- MnO (P6₃/mmc): r2SCAN+U modulus of rigidity (G) 48 GPa, Young's modulus 132 GPa [observed: MnO (Fm-3m): shear modulus = 67.6 GPa (350 K); MnO (cubic, Fm-3m): Young's modulus = 173 GPa (293 K, polycrystal average from single-crystal data)]
- FeW (Pm3̄m): DFT (r2SCAN) E_form 0.24 eV per atom
- Ta₄TiSe₂S₆ (P6₃/mmc), double counting: fixed, bands: pbesol, kelvin: 300: PBEsol+DMFT at 300 K with a fixed double counting, paramagnetic DMFT bandgap Eg in the PM phase 0.0 eV, mass renormalisation factor within DMFT 1.93, Sommerfeld coefficient γ per formula unit from DMFT 21.2 mJ/(mol K²), largest unscreened (instantaneous) local moment along one axis within DMFT 1.56 Bohr magnetons
- Mg3(BO3)(OH)3 (P-6m2): hybrid DFT (HSE06) computed band gap Eg 4.48 eV
- Au₂RaS₂ (I4₁/amd): DFT (r2SCAN) modulus of rigidity (G) 8 GPa, Young's modulus 23 GPa
- V₂Ba₂O₅ (P4/mmm): DFT (r2SCAN) calculated density 6.04 g cm⁻³, formation energy ΔEcp relative to the most competing phases 90 meV per atom, cohesive energy per atom 5.84 eV per atom, N(EF) 0.45 per eV per atom
- Ga₃LaO₆ (P2₁/c): DFT (r2SCAN) net magnetization 0.00 Bohr magnetons per atom
- Rh2O3(II)-type Al₂O₃: AFQMC on cohesion (with the RPA's size correction) E_coh (AFQMC) 6.35 eV per atom, ratio of the correlation contribution to the total cohesive energy 30 % [observed: Al2O3 (phase not stated): cohesive energy = 3076 kJ/mol (298 K, enthalpy of atomisation at 298.15 K)]